Calculated properties

r2SCAN+rVV10 run on C12H24B2F8GdNa5O21 in No. 155 finished: hole effective mass mh* in the (001) plane = 25 m0